crystal  space group  theory  ρ(300 K) for 8 nm × 8 nm wire [μΩ-cm]
Ba3Al2Ge2  #71  DFT (PBEsol)  55.8
KRh2P2  #139  DFT (PBEsol)  28.3
Sc2NS  #194  DFT (PBEsol)  23.3
B2 HfOs  -  DFT (PBEsol)  26.9
Sr2Zn2Br  #194  DFT (PBEsol)  32.7
MgCuGe  P4/nmm  DFT (PBEsol)  19.4
SrZnSi  #194  DFT (PBEsol)  78.1
Li4PdH4  #139  DFT (PBEsol)  38.6
BaRuRhB2  #119  DFT (PBEsol)  47.5
MgNbNi2Sb2  #115  DFT (PBEsol)  67.3
LaCeSi4  #191  DFT (PBEsol)  34.4
Pt2In3  #164  DFT (PBEsol)  24.0
TaTc  #221  DFT (PBEsol)  19.1
SrRh2Ge2  #139  DFT (PBEsol)  23.3
LiCu2S2  P-4m2  DFT (PBEsol)  41.1
LaCoIn5  P4/mmm  DFT (PBEsol)  27.4
RuRhAl2  #225  DFT (PBEsol)  12.9
ZrSiAs  #129  DFT (PBEsol)  29.2
ThTe  #194  DFT (PBEsol)  31.8
HfCu2  #139  DFT (PBEsol)  46.2
RbThAu4  #191  DFT (PBEsol)  20.7
CaGa2  Imma  DFT (PBEsol)  42.3
ThSbTe  #129  DFT (PBEsol)  33.4
SrLaOs2N4  #123  DFT (PBEsol)  9.6